formula; symmetry; system; theory; remark; result; measured
ordered MoS₀.₂₅Te₁.₇₅; #6; +1.2% shear strain between [100] and [001]; PBE0@PBE; -; calculated bandgap 1.6 eV; -
wurtzite GaN; P63mc; +3% biaxial strain in the (0001) plane, other dimensions held; HSE06@PBE; -; calculated Eg^dir 2.404 eV; unstrained GaN (wurtzite, P63mc): band gap = 3.39 eV (298 K)
SnKCsF₆; #156; -; SevenNet-l3i5 (machine-learned potential); -; enthalpy of formation -2.8 eV per atom; -
In₂ZnS₄; -; two-dimensional (2D) nanosheet, +1.2% biaxial strain in its plane; revPBE; doubtful; work function φ 4.3 eV; -
AlGa₂N₃; #71; -; r2SCAN meta-GGA; -; "Hill-averaged shear modulus GH 181.4 GPa; Hill-averaged Young's modulus 440.4 GPa; Voigt-Reuss-Hill Poisson ratio ν_VRH 0.214; longitudinal sound velocity vl (polycrystalline) 8.835 km s⁻¹; polycrystalline transverse sound velocity 5.330 km s⁻¹"; -
AlSe; -; two-dimensional (2D) nanosheet, on the lattice of GaSe; r2SCAN meta-GGA; -; IP 6.0 eV; -
TiSnS₄; #10; on the lattice of SnGeS4; DFT-LDA; -; Fermi-level density of states 0.184 states/eV per atom; -
HfTi₂CN₂; #156; -; GGA-PBE; -; mean density of states in a window of roughly ±0.2 eV centred on EF 0.354 states/eV per atom; -
lacunar spinel GaMo₄Se₈; -; -0.5% biaxial strain in the (111) plane; GGA-PBEsol; -; net magnetic moment μ 0.1 μ_B/atom; -
GaCd₂AgO₄; #10; -; GGA-PBE; doubtful: it includes the strain energy of another functional's geometry; enthalpy of formation -0.9 eV per atom; -
ordered In₀.₅Al₀.₅Sb; #115; +1% uniaxial strain along [100]; PBE+D3(BJ); -; "directionally averaged hole effective mass (harmonic mean) 0.079 m_0; energy difference ΔE with respect to the unstrained lattice 0.670 meV atom⁻¹; axial stress under uniaxial loading (tensile positive) 0.658 GPa"; -
ordered GaTe₀.₂₅Se₀.₅S₀.₂₅; #156; -; PET-MAD-S 1.6+D3(BJ) (machine-learned potential); -; average volume per atom 25 Å³/atom; -
AlB2N3; Cm; -; rev-vdW-DF2; doubtful; directionally averaged hole effective mass (harmonic mean) 1.075 m_0; -
hexagonal close-packed Rh; -; -; GGA-PBE; -; lowest zone-centre optic mode frequency (negative when imaginary) 148.2 cm^-1; -
HfTaC2; R3m; -; PET-OMAD-S (machine-learned potential); -; enthalpy of formation -0.2 eV per atom; -
Ti2GaAl; Pmm2; -; rev-vdW-DF2; doubtful: it includes the strain energy of another functional's geometry; enthalpy of formation -0.4 eV per atom; -